Task: estimate the r2SCAN+rVV10 result for a surface Al atom (bonded to F and 2 O, and to F of the adsorbate; 1.0 Å below the adsorbate-free surface's top heavy atom) beside intact adsorbed SiF4 on amorphous Al₂O₃ surface at a coverage of 7.2 F atoms per nm² (coverage 0.90 per nm²) (remark: one small patch, and a learned potential made the glass; the surface is metastable, as it has a lower form; at best metastable, as a reacted form is lower; a bond of the surface opens).
Answer: length of the Al–F bond 1.63 Å, shortest Al-O bond distance 1.74 Å, distance from Al to its farthest bonded O neighbor 1.79 Å and surface–adsorbate Al–F bond length 1.76 Å